- magnesium metaniobate (space group P21/c): r2SCAN+SOC spin-orbit-induced spin splitting in the valence band 0.00 meV, spin-splitting coefficient α_VB 0.00 eV Å, SOC-induced conduction-band spin splitting 0.00 meV, conduction-band spin-splitting coefficient α 0.00 eV Å
- C10H5FN2 (space group P-1): r2SCAN+rVV10 electron effective mass at 12° from the c axis 1.8 m_0, electron effective mass at 15° from the b axis 3.3 m_0, electron mass in a direction 13° away from the perpendicular to the b–c plane 5.5 m_0
- PbMgZnF6 (space group P-31c): r2SCAN E_f -3.0 eV atom⁻¹
- MgAu4Al2 (space group P63/mmc): r2SCAN E_f -0.4 eV atom⁻¹
- Ta6Nb5Ir (space group Immm): r2SCAN stiffness coefficient c44 58.2 GPa, stiffness coefficient c55 68.5 GPa, stiffness coefficient c66 55.7 GPa
- SrIrGa2 (space group Cmcm): r2SCAN hyperbolic bandwidth 0.00 eV, average interband dielectric loss factor ε″ over the 800–2500 nm band 27
- La2Pd3Ga4Al (space group P-4m2): r2SCAN cell volume per atom 20 Å3/atom
- Sr2PtGe (space group P21/m): HSE06 calculated band gap including spin-orbit coupling 0.00 eV
- CaLaAuSi3 (space group Fmmm): r2SCAN average interband dielectric loss factor ε″ over the 800–2500 nm band 16
- MgVFe4 (space group F-43m): r2SCAN on-site magnetic moment m_Mg -0.13 μB, on-site magnetic moment m_V -2.42 μB, on-site magnetic moment m_Fe 2.59 μB
- cobalt orthoarsenate (space group P21/c): r2SCAN+U shifted to the HSE06 gap n(0) 1.91, optical permittivity ε_opt 3.65, n at 589 nm 1.95, birefringence in the long-wavelength limit 0.056, birefringence (λ = 589 nm) 0.058, V_d 34
- Sc2Zr5O13 (space group R3): r2SCAN stiffness coefficient c11 341 GPa, stiffness coefficient c12 131 GPa, stiffness coefficient c13 160 GPa, stiffness coefficient c33 310 GPa, stiffness coefficient c44 120 GPa, stiffness coefficient c14 24.1 GPa
- Bi4(BO3)4(O2) (space group P-1): r2SCAN E_f -1.7 eV atom⁻¹
- C16H14N8S2 (space group P21/c): r2SCAN+rVV10 E_f 0.1 eV atom⁻¹
- Hf2NiPtCu2Al2 (space group P-4m2): r2SCAN average Bader charge of Hf 1.60 e, average Bader charge of Ni -1.55 e, average Bader charge of Pt -2.56 e, average Bader charge of Cu -0.82 e, average Bader charge of Al 1.27 e
- BaCaAs (space group I4/mmm): r2SCAN+rVV10 cell volume per atom 32 Å3/atom